Formula & Symmetry & Case & Theory & Result \\
\hline
NbV₃Pd₈ & C2/m & with the lattice vectors of Ta₃NbPd₈ & PET-OMat-S (machine-learned potential) & lowest optical phonon at the zone centre (negative if imaginary) 83.91 cm⁻¹ \\
antiperovskite Mg₃NAs & - & under 5 GPa pressure & PBEsol0 & theoretical band gap 3.0 eV \\
Cs₂TlVSe₄ & I4̄2m & - & r2SCAN & formation energy -1.1 eV per atom \\
YPd₂Al₃ & P6/mmm & +1.5% equibiaxial strain in (101̄0) & PBEsol & density of states within about 0.2 eV of the Fermi level 0.417 states/eV per atom; energy relative to the unstrained cell 5.962 meV/atom; mean in-plane stress, positive in tension 3.637 GPa \\